[DD-PBE0 on HSE06 geometries] ZnO (zinc monoxide), nitrogen interstitial, charge +1, spin 1, about Cs symmetry, nucleus: Zn with 4 O at 1.91 to 2.11 Å, 2.81 Å from the atom with the most spin: ⁶⁷Zn electric quadrupole coupling e²qQ/h = 45.0 MHz, atomic spin population (Voronoi partitioning) = 0.012 electrons